DFT results

Ti2TaNbCo8 (P3m1); PBE; mean density of states in a window of roughly ±0.4 eV centred on EF: 1.459 states/eV per atom; spin polarisation in the vicinity of the Fermi level: -11.89 %; maximum local spin moment: 0.839 μB
α-Ta5Si3, +1% biaxial strain in the (110) plane, other dimensions held; PBE; mean density of states in a window of roughly ±0.4 eV centred on EF: 0.373 states/eV per atom
orthorhombic Ag12Sn3Sb (Pmm2, no. 25); LAK; mean density of states in a window of roughly ±0.4 eV centred on EF: 0.234 states/eV per atom
beta-Sn (I41/amd, no. 141); PBE; mean density of states in a window of roughly ±0.4 eV centred on EF: 0.507 states/eV per atom
pyrite-type NiAs2; PBEsol; mean density of states in a window of roughly ±0.4 eV centred on EF: 0.297 states/eV per atom
Ti3W3Al2C4 (P-3m1); r2SCAN; mean density of states in a window of roughly ±0.4 eV centred on EF: 0.322 states/eV per atom
trigonal B2NAs (P3m1, no. 156), on the lattice of B2NP; LAK; mean density of states in a window of roughly ±0.4 eV centred on EF: 0.208 states/eV per atom
trigonal ordered HfS0.5Se0.75Te0.75 (P3m1, no. 156), -1% uniaxial strain along [1-100]; PBE+D3(BJ); mean density of states in a window of roughly ±0.4 eV centred on EF: 0.204 states/eV per atom; strain energy: 0.755 meV per atom; uniaxial stress (+ tensile, − compressive): -0.885 GPa
Pb3Ge13 (P3m1); PBE+SOC; mean density of states in a window of roughly ±0.4 eV centred on EF: 0.182 states/eV per atom
alpha-Ti3C2Si, +0.8% biaxial strain in the (0001) plane; r2SCAN; mean density of states in a window of roughly ±0.4 eV centred on EF: 0.305 states/eV per atom
tetragonal Fe2PtNi9 (P4/mmm, no. 123); PBE; mean density of states in a window of roughly ±0.4 eV centred on EF: 1.092 states/eV per atom; spin polarisation in the vicinity of the Fermi level: -54.32 %; maximum local spin moment: 2.893 μB
hexagonal ZrCo6Ge3Si3 (P-6m2, no. 187), +1.6% uniaxial strain along [1-100]; r2SCAN; mean density of states in a window of roughly ±0.4 eV centred on EF: 0.566 states/eV per atom; strain energy: 2.788 meV per atom; uniaxial stress (+ tensile, − compressive): 4.587 GPa
monoclinic Au9InSn2 (P2, no. 3), +1.2% biaxial strain in the (001) plane; WC; mean density of states in a window of roughly ±0.4 eV centred on EF: 0.308 states/eV per atom
trigonal NbWCN (P3m1, no. 156), +2.4% biaxial strain in the (0001) plane, other dimensions held; PBE; mean density of states in a window of roughly ±0.4 eV centred on EF: 0.427 states/eV per atom; average in-plane normal stress (+ tensile, − compressive): 16.06 GPa
orthorhombic In4Al2As3Sb3 (Amm2, no. 38), at 3 GPa; AM05; mean density of states in a window of roughly ±0.4 eV centred on EF: 0.303 states/eV per atom
hexagonal Mg14AlBi (P-6m2, no. 187); PBEsol; mean density of states in a window of roughly ±0.4 eV centred on EF: 0.417 states/eV per atom
tetragonal LiPdGa2 (P4/mmm, no. 123), P4/mmm order with 67% unlike pairs; LDA; mean density of states in a window of roughly ±0.4 eV centred on EF: 0.336 states/eV per atom
monoclinic NbMo3S7Se (Pm, no. 6); rev-vdW-DF2; mean density of states in a window of roughly ±0.4 eV centred on EF: 0.309 states/eV per atom
rhombohedral CuInI4 (R-3m, no. 166), +3% biaxial strain in the (0001) plane, other dimensions held; PBE+D3(BJ) (remark: doubtful); mean density of states in a window of roughly ±0.4 eV centred on EF: 0.855 states/eV per atom
rhombohedral HfAu3 (R-3m, no. 166); LDA; mean density of states in a window of roughly ±0.4 eV centred on EF: 0.650 states/eV per atom
trigonal Ti2Pt3Se10 (P-3m1, no. 164), -1.2% biaxial strain in the (0001) plane; PBE+D3(BJ); mean density of states in a window of roughly ±0.4 eV centred on EF: 0.301 states/eV per atom; strain energy: 2.949 meV per atom; average in-plane normal stress (+ tensile, − compressive): -1.856 GPa
tetragonal Ba3Fe2O5S (P4/mmm, no. 123); PBE; mean density of states in a window of roughly ±0.4 eV centred on EF: 0.333 states/eV per atom; spin polarisation in the vicinity of the Fermi level: -32.48 %; maximum local spin moment: 3.097 μB
orthorhombic CuInSiO4 (I212121, no. 24), at 3 GPa; SCAN; mean density of states in a window of roughly ±0.4 eV centred on EF: 0.349 states/eV per atom
monoclinic HfMoV2O8 (P2, no. 3); PBEsol; mean density of states in a window of roughly ±0.4 eV centred on EF: 0.585 states/eV per atom; spin polarisation in the vicinity of the Fermi level: 80.14 %; maximum local spin moment: 1.367 μB
monoclinic NbWRu2O8 (P2/m, no. 10); PBE; mean density of states in a window of roughly ±0.4 eV centred on EF: 0.579 states/eV per atom
cubic AgIn5Se8 (F-43m, no. 216); r2SCAN; mean density of states in a window of roughly ±0.4 eV centred on EF: 0.266 states/eV per atom
orthorhombic TiRu3O8 (Immm, no. 71), +1.6% biaxial strain in the (001) plane; LAK; mean density of states in a window of roughly ±0.4 eV centred on EF: 0.635 states/eV per atom
monoclinic HfNb3O8 (C2/m, no. 12), on the lattice of HfV3O8; LDA+U; mean density of states in a window of roughly ±0.4 eV centred on EF: 0.520 states/eV per atom
orthorhombic TaW3S8 (Pmm2, no. 25), at 8 GPa; PBE; mean density of states in a window of roughly ±0.4 eV centred on EF: 0.211 states/eV per atom
trigonal Hf2ZrVSe8 (P-3m1, no. 164), +2% biaxial strain in the (0001) plane; revPBE; mean density of states in a window of roughly ±0.4 eV centred on EF: 0.325 states/eV per atom; spin polarisation in the vicinity of the Fermi level: 60.24 %; maximum local spin moment: 1.616 μB
cubic Hf3NbO8 (Pm-3m, no. 221), +3% biaxial strain in the (001) plane; PBE (remark: doubtful: the average over energy may be far from the value at the Fermi level itself, and can even change the other way); mean density of states in a window of roughly ±0.4 eV centred on EF: 0.332 states/eV per atom
orthorhombic Ti2CN (Cmmm, no. 65); LAK; mean density of states in a window of roughly ±0.4 eV centred on EF: 0.290 states/eV per atom